Calculated properties

Compound	Symmetry	System	Theory	Isotropic part of the nitrogen-14 hyperfine tensor [MHz]	Axial part b of the ¹⁴N hyperfine interaction (A∥ = a_iso + 2b) [MHz]	C_Q(¹⁴N) [MHz]	Spin density integrated over the atom's Voronoi cell [electrons]
β-Si3N4	P63/m	interstitial N, charge 0, spin 1/2, about Cs symmetry, nucleus: N with 3 Si at 1.71 to 1.74 Å, 2.73 Å from the atom with the most spin, mean of 2 alike	DD-PBE0 on HSE06 geometries	5.20	0.76	-2.17	0.013